{"compound": "one Mo atom on free-standing monolayer 1H-MoS2 with Nb in place of one Mo", "system": "where it lands", "method": "r²SCAN+rVV10", "Bader charge of Mo [e]": 0.89, "atomic moment of molybdenum by Hirshfeld analysis [μB]": 3.85, "net spin moment [μB]": 5, "nearest-neighbor Mo–S distance [Å]": 2.45, "nearest-neighbor Mo–Nb distance [Å]": 3.07}
{"compound": "amorphous HfO2 with 6.7 OH per 100 Å² of surface", "system": "reaction Ru(tmm)(CO)3 → Ru(tmm)(CO)2* + CO (Ru(tmm)(CO)3 = tricarbonyl(trimethylenemethane)ruthenium) at a full inhibitor layer of butylphosphonic acid (bound by BuPO3H2 + OH* → PC4H10O3* + H2O; 3.3 per nm²), less one molecule per cell,, 1.19 nm² cell", "method": "rev-vdW-DF2//r²SCAN+rVV10", "remark": "not checked against measurements; one patch of a glass that a learned potential made", "E(adsorbed products) − E(separated reactants) [eV]": 1.05, "overall reaction energy, separated reactants to separated products [eV]": 1.12}